First-principles data

crystal	space group	case	method	remark	result
Ru segregated at the Σ7 (321)[1̄11] symmetric tilt grain boundary in fcc Ir	-	one solute atom per 0.83 nm²	RPBE	the same calculation in r2SCAN missed its lab check	segregation energy from a substitutional site in bulk Ir (negative if bound) (most stable site) -0.03 eV
amorphous InGaZnO₄ slab bearing 6.9 OH per square nanometer of surface	-	band of the bend of OH bonded to two Zn (the higher in wavenumber of 2 such; one mode per cell) at the reacting site before the step O-H* + Si(OEt)4 → O-Si(OEt)3* + EtOH, 1.2 nm² cell	rev-vdW-DF2	not checked against measurements; one small patch, and a learned potential made the glass	infrared intensity (per cell, field normal to the surface) 2.0 km/mol
bare AlN(10-10)	-	surface N atom (bonded to 3 Al, and to Zn of the adsorbate; level with the adsorbate-free surface's top heavy atom) beside the adsorbed product of the step ZnEt2 → ZnEt* + Et*, coverage 1.08 per nm²	r2SCAN+rVV10	the product may have lower forms	shortest bond length N-Al 1.86 Å; longest bond length N-Al 1.91 Å; bond length N-Zn (to the adsorbate) 1.87 Å
atomic Cl adsorbed on Si-terminated CoSi2(111) precovered with 2.7 Me-amd per nm²	-	1.49 nm² cell, Me-amd: N,N'-dimethylacetamidinate	rev-vdW-DF2	the layer rearranges into a lower form than its reference; the layer has a lower arrangement that the search missed	net Bader charge on the adsorbate -0.75 e; work function change on adsorption 0.22 eV; highest harmonic wavenumber of the adsorbate 220 cm-1
bare monoclinic HfO2(-111)	-	reaction InMe3 → InMe2* + Me* (dissociative adsorption), 1.31 nm² cell	r2SCAN+rVV10	the saddle may be that of another motion; charges from the smooth valence density	total Bader charge of the atoms that came from the gas (at the transition state) 0.13 e
unsupported ultrathin film of rutile-phase GeO₂ (P42/mnm) consisting of 10 cation planes parallel to (001)	-	2×2 cell, with 4 H2O taken up on each face per 78 Å² cell	r2SCAN+rVV10	not checked against measurements	energy relative to the bulk rutile (P42/mnm) phase and free H2O at 0 K 160.3 meV per cation
reaction Zr(MeCp)2* → Zr(MeCp)* + (MeCp)* on Si-terminated ZrSi2(021) (axes c < a < b)	-	-	optB88-vdW//rev-vdW-DF2	this method puts whole depositions too far uphill	reaction energy (each species adsorbed separately) -0.28 eV
CHC* → C2* + H* on Al-precovered Al/Rh-terminated RhAl(110) (15.8 Al/nm²)	-	1.01 nm² cell	rev-vdW-DF2	this method missed its lab check on clean surfaces' barriers; the surface itself rearranges; an adsorbed state may be short-lived	activation barrier from the adsorbed reactant 1.55 eV
hydroxylated rutile SnO₂(110) with 4.7 on-top OH and 4.7 bridging OH per square nanometre	-	reaction O-H* + Sn(NEtMe)4 → O-Sn(NEtMe)3* + HNEtMe (first ligand exchange), 1.29 nm² cell	HSE06-D3(BJ)//r2SCAN+rVV10	r2SCAN+rVV10 missed its lab check on barriers; a barrierless path may exist; a lower path may exist; crowded by its periodic images; other bonds change too; sensitive to the slab's thickness	activation barrier (from the adsorbed state) 0.02 eV; transition-state energy (relative to the separated reactants) -1.12 eV; reverse barrier (from the adsorbed products) 0.85 eV
amorphous Ga2O3	-	O atom (bonded to 3 Ga; 2.96 Å from the defect) at an O vacancy holding two H (charge +2; as one H on metal and a hydroxyl; the missing O was bonded to 3 Ga; nearest metals Ga at 1.8 Å, Ga at 1.8 Å, Ga at 2.3 Å, Ga at 2.9 Å and Ga at 3.3 Å)	DFT-r2SCAN	not checked against measurements; a learned potential made the glass; without the cell's charged background, about 0.2 eV higher per unit of positive charge; with the core hole its sign may differ	initial-state O 1s binding-energy shift (relative to its element's mean in the defect-free film) 0.26 eV; initial-state O 1s binding-energy shift (relative to the same atom without the defect) 0.17 eV
bare Au(111)	-	reaction SiH4 → SiH3* + H* (dissociative adsorption), 1.16 nm² cell	RPBE//r2SCAN+rVV10	not checked against measurements	adsorption energy before reaction (negative if bound) 0.24 eV; reaction energy (from the separated reactants to the product) 0.52 eV; reaction energy (from the separated reactants to the product, at the best site found) 0.38 eV
a single C adatom on Rh(110)	-	-	r2SCAN+rVV10	not checked against measurements; the slab's magnetism may be an artefact	adsorption energy from the free atom (negative if bound) -7.545 eV
stibnite Sb2S3	Pnma	interstitial Mo	DFT-HSE06	this charge state isn't settled	distance from the Mo atom to its nearest neighbour, S (charge +6) 2.15 Å; distance from the Mo atom to its nearest neighbour, S (charge +5) 2.15 Å; distance from the Mo atom to its nearest neighbour, S (charge +3) 2.45 Å; distance from the Mo atom to its nearest neighbour, S (charge -2) 2.42 Å; distance from the Mo atom to its nearest neighbour, S (charge -3) 2.47 Å
gaseous Ru(C2H5)(cod)I(CO)2	-	cod: 1,5-cyclooctadiene	ωB97X-D3(BJ)	-	dipole moment 6.40 D
the Pd3Si-terminated Fe2P-type Pd2Si(0001) / 7 atomic planes of Ta-terminated rock-salt TaN(111) / Pd3Si-terminated Fe2P-type Pd2Si(0001) junction	-	listed from the bottom up, matched at 1:4:1 surface cells, strained by up to 2.7%, each crystal's close-packed rows turned from the last one's by 9° then 9°, the two leads aligned	DFT-r2SCAN	this method missed its lab check; an idealized interface; a layer is distorted or partly rebuilt; a lower structure may exist	work of adhesion (between the lower Pd2Si and the TaN) 4.08 J/m²; work of adhesion (between the TaN and the upper Pd2Si) 4.08 J/m²
RuCp2 adsorbed on α-cristobalite SiO2(101) with 4.9 NH2 per nm²	-	coverage 0.61 per nm², intact	rev-vdW-DF2//r2SCAN+rVV10	not checked against measurements; the surface is metastable, as it has a lower form	adsorption energy (negative if bound) -0.66 eV